Computed values

When a Zn atom (bonded to 4 O; 2.38 Å from the defect) at an O vacancy holding two H (charge +2; as one H on metal and a hydroxyl; the missing O was bonded to 2 Ga and 1 Zn; nearest metals Ga at 1.8 Å, Zn at 2.0 Å, Ga at 2.7 Å, Zn at 3.1 Å and Zn at 3.6 Å) in amorphous InGaZnO4 of low density (5.24 g/cm³) is calculated with HSE06 on r²SCAN geometries (remark: such values missed their lab check; a learned potential made the glass), the quadrupole coupling C_Q of ⁶⁷Zn is -31.0 MHz.
We ran r²SCAN on Cl replacing Ru at the Σ9 (221) symmetric tilt boundary about [1-10] in CsCl-type RuAl (substituting for Ru 0.9 Å from the boundary plane, one solute atom per 0.80 nm²) (remark: not checked against measurements; the solute relaxes over 1 Å off that site) and found that its segregation energy from a substitutional site in bulk RuAl (negative if bound) is -1.84 eV.
We ran PBEsol + transition-state theory with r²SCAN vibrations on the Os vacancy on CsCl-structured OsSi(111) with Si termination (ideal cut, lowest-energy termination) (remark: the same calculation in r2SCAN missed its lab check on pure metals' adatoms; a lower path may exist; this ideal face wouldn't be stable in equilibrium) and found that its log10 of the defect's own diffusion coefficient in cm²/s at 300 °C is -29.7, its log10 of the surface mass-transport diffusivity δD in cm³/s at 100 °C (stoichiometric crystal) is -66.3, its log10 of the surface mass-transport diffusivity δD in cm³/s at 300 °C (stoichiometric crystal) is -47.2 and its log10 of the surface mass-transport diffusivity δD in cm³/s at 400 °C (stoichiometric crystal) is -41.9.
We ran transition-state theory on HSE06-D3(BJ)//r²SCAN+rVV10 on (cyclopentadienyl)tris(dimethylamido)hafnium adsorbed on a full inhibitor layer of bis(dimethylamino)dimethylsilane (bound by SiMe2(NMe2)2 + H* → SiC4H12N* + C2H7N; 1.7 per nm²), less one molecule per cell, on amorphous HfO2 surface bearing 6.7 OH groups per nm² (1.19 nm² cell) (remark: not checked against measurements; one patch of a glass that a learned potential made; with estimated vibrations) and found that its Arrhenius activation energy of molecular desorption (250 °C) is 1.58 eV, its log10 of the rate constant of molecular desorption in s⁻¹ (150 °C) is 0.2, its log10 of the rate constant of molecular desorption in s⁻¹ (250 °C) is 3.8 and its log10 of the rate constant of molecular desorption in s⁻¹ (350 °C) is 6.3.